Calculations on InGaS2 (space group C2/c) with MACE-MPA-0 (machine-learned potential) yield a formation energy of -0.54 eV per atom. With r2SCAN+rVV10, we obtain for HfRuP (space group P-62m) a volume of 14.8 Å³ per atom.